We ran HISS on Nb3MoN4 (space group P-6m2, No. 187) and found that its N(E) within ~0.4 eV of EF is 0.223 states/eV per atom. We ran GGA-PBEsol on the (110) surface of SiSn (space group Pnnm) (9.8 Å film, hydrogen-capped) and found that its calculated direct band gap is 1.092 eV. We ran HSE06 on a neutral H_i center in Mo5RuPtAl (space group Pmm2, No. 25) (32-atom cell) and found that its N(E) within ~0.4 eV of EF is 0.455 states/eV per atom. We ran HSE06 on the (010) surface of CaRh2B2 (space group Fddd) (6.9 Å film) (remark: doubtful: it includes the strain energy of another functional's geometry) and found that its surface energy γ is 1.85 J m⁻². We ran optB88-vdW on a Se_S center in NiAs-type TiS (1 in 18) and found that its N(E) within ~0.4 eV of EF is 0.675 states/eV per atom. When the (11-20) surface of SrCaCu2P2 (space group P-3m1, No. 164) (4.0 Å film) is calculated with HSE06, the VBM depth below vacuum is 3.86 eV. When a Ta_Pt center (11-fold site) in Pt2Si (space group P31m, No. 157) (1 in 18) is calculated with GGA-PBEsol, the substitutional energy is 0.42 eV. We ran HSE06 on the (100) surface of Tl2MnSnTe4 (space group I-42m) (4.2 Å film) (remark: not the ground state) and found that its calculated bandgap energy is 1.14 eV. When a vanadium substitutional on Sb (site 2 of 2) in GeSb2Te4 (space group R3m, No. 160) (1 in 8) is calculated with r2SCAN+rVV10 (remark: doubtful: the moment doesn't fit the electron count, so bands are partly filled on this k-mesh), the calculated largest Eg near the Fermi energy is 0.226 eV and the calculated highest occupied to lowest unoccupied eigenvalue gap is 0.000 eV. When an As_Te center in Bi2O2Te (space group I4/mmm, No. 139) (1 in 5) is calculated with HSE06 (remark: doubtful: it includes the strain energy of another functional's geometry), the substitutional energy is 1.75 eV. When Sr4CuNi3Ge2Si2 (space group Fmm2, No. 42) is calculated with r²SCAN (remark: doubtful: the cell and its end members may not have kept one structure), the ΔE_mix vs. P4mm Sr2Ni2GeSi and P4mm Sr2Cu2GeSi is 8.522 meV per atom. We ran PET-OMAD-S (machine-learned potential) on Cu2ZnSiTe4 (space group P1, No. 1) and found that its volume is 26.2 Å³ per atom. We ran PET-OMat-S (machine-learned potential) on PbGe3STe2Se (space group Cm) and found that its bulk elastic modulus is 30 GPa. We ran r²SCAN on a (100) thin film of Pt3Ni (about 8 Å thick, with W for the outermost Ni) (remark: doubtful: a missing or small moment may come from starting with too little spin, or none) and found that its N(E) within ~0.2 eV of EF is 1.025 states/eV per atom. When a neutral Na vacancy in RbNaMg2P2 (space group P4mm) (24-atom cell, from the pure elements) is calculated with LDA (remark: doubtful: it includes the strain energy of another functional's geometry), the formation energy is 1.72 eV. We ran TM on a Ru_Rh center in V7Rh (space group Im-3m, No. 229) (1 in 4) and found that its N(E) within ~0.4 eV of EF is 1.266 states/eV per atom.